Task: estimate the B2GP-PLYP-D3(BJ)//ωB97X-D3(BJ) result for the capture of a free electron by vapor-phase SnH2(SiH3) with dissociation to SnH2⁻ + SiH3 (remark: not checked against measurements).
Answer: thermochemical reaction threshold ΔE(0 K) 0.63 eV

Q: What does B2GP-PLYP-D3(BJ)//ωB97X-D3(BJ) give for the gas-phase dissociative electron attachment e⁻ + ZrO(OH) → ZrO⁻ + OH (remark: not checked against measurements)?
A: The thermochemical reaction threshold ΔE(0 K) is 4.09 eV.

Task: estimate the B2GP-PLYP-D3(BJ)//ωB97X-D3(BJ) result for the gas-phase dissociative ionization e⁻ + Zn(EtCp)2 → Zn(EtCp)⁺ + EtCp + 2 e⁻ (remark: not checked against measurements).
Answer: thermochemical reaction threshold ΔE(0 K) 9.96 eV

Q: What does r²SCAN-D4//ωB97X-D3(BJ) give for the gas-phase dissociative ionization e⁻ + ZnMe(NEtMe) → ZnMe + NEtMe⁺ (rearranged) + 2 e⁻ (remark: not checked against measurements)?
A: The thermochemical reaction threshold ΔE(0 K) is 8.17 eV.

Q: What does ωB97M-V//ωB97X-D3(BJ) give for the gas-phase ion-pair formation e⁻ + ZnCl(NEtMe) → ZnCl⁻ + NEtMe⁺ (rearranged) + e⁻ (remark: not checked against measurements)?
A: The thermochemical reaction threshold ΔE(0 K) is 5.91 eV.

Q: What does B2GP-PLYP-D3(BJ)//ωB97X-D3(BJ) give for the gas-phase dissociative electron attachment e⁻ + CoCl2(NCMe) → CoCl(NCMe)⁻ (rearranged) + Cl (NCMe: acetonitrile) (remark: not checked against measurements; a ground state's spin is unsure)?
A: The thermochemical reaction threshold ΔE(0 K) is 2.91 eV.

Task: estimate the CCSD(T)//ωB97X-D3(BJ) result for the gas-phase dissociative electron attachment e⁻ + GeMeBr2 → GeMeBr + Br⁻ (remark: not checked against measurements).
Answer: thermochemical reaction threshold ΔE(0 K) -1.27 eV

Q: What does PBE0-D3(BJ)//ωB97X-D3(BJ) give for the gas-phase ion-pair formation e⁻ + ZnEt2(NHMe2) → ZnEt(NHMe2)⁺ + C2H5⁻ + e⁻ (remark: not checked against measurements)?
A: The thermochemical reaction threshold ΔE(0 K) is 7.87 eV.

Task: estimate the PBE0-D3(BJ)//ωB97X-D3(BJ) result for the electron-induced heterolysis In(O2CH)2 → In(O2CH)⁺ + O2CH⁻ in the gas phase (remark: not checked against measurements).
Answer: thermochemical reaction threshold ΔE(0 K) 7.74 eV

Q: What does ωB97M-V//ωB97X-D3(BJ) give for the gas-phase ion-pair formation e⁻ + InMe3(PH3) → InMe2(PH3)⁺ + CH3⁻ + e⁻ (remark: not checked against measurements)?
A: The thermochemical reaction threshold ΔE(0 K) is 8.00 eV.

Task: estimate the CCSD(T)//ωB97X-D3(BJ) result for the gas-phase ion-pair formation e⁻ + MoO → Mo⁺ + O⁻ + e⁻ (remark: not checked against measurements; some of this molecule's thresholds have a large triples correction).
Answer: thermochemical reaction threshold ΔE(0 K) 11.02 eV

Q: What does r²SCAN-D4//ωB97X-D3(BJ) give for the gas-phase dissociative electron attachment e⁻ + GaCl(OMe) → Ga(OMe) + Cl⁻ (remark: not checked against measurements)?
A: The thermochemical reaction threshold ΔE(0 K) is -1.22 eV.

Task: estimate the ωB97M-V//ωB97X-D3(BJ) result for the gas-phase dissociative ionization e⁻ + InMe3(thf) → InMe3 + THF⁺ + 2 e⁻ (thf: tetrahydrofuran) (remark: not checked against measurements).
Answer: thermochemical reaction threshold ΔE(0 K) 9.83 eV

Q: What does B2GP-PLYP-D3(BJ)//ωB97X-D3(BJ) give for the gas-phase dissociative ionization e⁻ + WClBr → WBr⁺ + Cl + 2 e⁻ (remark: not checked against measurements; a ground state's spin is unsure)?
A: The thermochemical reaction threshold ΔE(0 K) is 12.30 eV.

Task: estimate the B2GP-PLYP-D3(BJ)//ωB97X-D3(BJ) result for the gas-phase electron-impact dissociative ionization e + BHBr → BH⁺ + Br + 2e (remark: not checked against measurements).
Answer: thermochemical reaction threshold ΔE(0 K) 13.23 eV

Q: What does CCSD(T)//ωB97X-D3(BJ) give for the ionizing electron–W(CO)2(PH3) collision in the gas phase that yields the W(CO)2 cation, a neutral PH3 fragment and 2 free electrons (remark: not checked against measurements; some of this molecule's thresholds have a large triples correction; a ground state's spin is unsure)?
A: The thermochemical reaction threshold ΔE(0 K) is 9.42 eV.

Q: What does ωB97M-V//ωB97X-D3(BJ) give for the ionizing electron–WF3(NH2) collision in the gas phase that yields the WF3 cation, a neutral NH2 fragment and 2 free electrons (remark: not checked against measurements; a ground state's spin is unsure; spin-contaminated)?
A: The thermochemical reaction threshold ΔE(0 K) is 12.18 eV.

Q: What does r²SCAN-D4//ωB97X-D3(BJ) give for the gas-phase dissociative ionization e⁻ + SCl → S⁺ + Cl + 2 e⁻ (remark: not checked against measurements)?
A: The thermochemical reaction threshold ΔE(0 K) is 13.45 eV.

Q: What does B2GP-PLYP-D3(BJ)//ωB97X-D3(BJ) give for the gas-phase electron-impact dissociative ionization e + InBr3(C2H4) → InBr2(C2H4)⁺ + Br + 2e (remark: not checked against measurements)?
A: The thermochemical reaction threshold ΔE(0 K) is 10.35 eV.

Task: estimate the PBE0-D3(BJ)//ωB97X-D3(BJ) result for the capture of a free electron by vapor-phase HfF4(CO) with dissociation to HfF4⁻ + CO (remark: not checked against measurements).
Answer: thermochemical reaction threshold ΔE(0 K) -0.11 eV

Task: estimate the ωB97M-V//ωB97X-D3(BJ) result for ion-pair production in the gas phase (e + HfF2Cl2 → HfF2Cl⁺ + Cl⁻ + e) (remark: not checked against measurements).
Answer: thermochemical reaction threshold ΔE(0 K) 9.64 eV

Q: What does ωB97M-V//ωB97X-D3(BJ) give for the process SeCl(SH)(g) + e⁻ → Se(SH)(g) + Cl⁺(g) + 2e⁻ (remark: not checked against measurements)?
A: The thermochemical reaction threshold ΔE(0 K) is 15.38 eV.

Task: estimate the PBE0-D3(BJ)//ωB97X-D3(BJ) result for the gas-phase ion-pair formation e⁻ + SnMe3(OSiH3) → SnMe3⁺ + SiH3O⁻ + e⁻ (remark: not checked against measurements).
Answer: thermochemical reaction threshold ΔE(0 K) 7.45 eV

Q: What does CCSD(T)//ωB97X-D3(BJ) give for the process MoO2Cl(g) + e⁻ → MoO2(g) + Cl⁺(g) + 2e⁻ (remark: not checked against measurements; some of this molecule's thresholds have a large triples correction)?
A: The thermochemical reaction threshold ΔE(0 K) is 17.50 eV.

Q: What does CCSD(T)//ωB97X-D3(BJ) give for ion-pair production in the gas phase (e + RuHF3 → RuF3⁺ + H⁻ + e) (remark: not checked against measurements; a ground state's spin is unsure)?
A: The thermochemical reaction threshold ΔE(0 K) is 12.29 eV.

Q: What does ωB97M-V//ωB97X-D3(BJ) give for the gas-phase dissociative ionization e⁻ + RhCp(C2Me2) → RhCp + MeC≡CMe⁺ + 2 e⁻ (C2Me2: 2-butyne) (remark: not checked against measurements)?
A: The thermochemical reaction threshold ΔE(0 K) is 11.52 eV.

Task: estimate the ωB97M-V//ωB97X-D3(BJ) result for the gas-phase electron-impact dissociative ionization e + SnF3 → SnF2⁺ + F + 2e (remark: not checked against measurements).
Answer: thermochemical reaction threshold ΔE(0 K) 13.62 eV

Q: What does PBE0-D3(BJ)//ωB97X-D3(BJ) give for the capture of a free electron by vapor-phase TaCl4(NSi2H6) with dissociation to TaCl4⁻ + NSi2H6 (remark: not checked against measurements; a ground state's spin is unsure)?
A: The thermochemical reaction threshold ΔE(0 K) is 2.05 eV.

Q: What does B2GP-PLYP-D3(BJ)//ωB97X-D3(BJ) give for the gas-phase dissociative ionization e⁻ + Hdmpd → CH3C(CH)CH3⁺ (rearranged) + CH3CCH2 + 2 e⁻ (parent molecule: 2,4-dimethyl-1,3-pentadiene) (remark: this method's mean absolute error is over its lab check's limit)?
A: The thermochemical reaction threshold ΔE(0 K) is 11.73 eV.

Q: What does B2GP-PLYP-D3(BJ)//ωB97X-D3(BJ) give for the process TeHBr(g) + e⁻ → TeBr(g) + H⁺(g) + 2e⁻ (remark: not checked against measurements)?
A: The thermochemical reaction threshold ΔE(0 K) is 16.03 eV.

Q: What does B2GP-PLYP-D3(BJ)//ωB97X-D3(BJ) give for dissociative electron capture by gaseous CF3CH2I to give CH2ICF2 + F⁻ (parent molecule: 1,1,1-trifluoro-2-iodoethane) (remark: not checked against measurements)?
A: The thermochemical reaction threshold ΔE(0 K) is 1.73 eV.

Q: What does PBE0-D3(BJ)//ωB97X-D3(BJ) give for the Cl-loss channel forming TaBr⁻ in DEA to gaseous TaClBr (remark: not checked against measurements; includes a large, rough spin-orbit shift; a ground state's spin is unsure)?
A: The thermochemical reaction threshold ΔE(0 K) is 3.94 eV.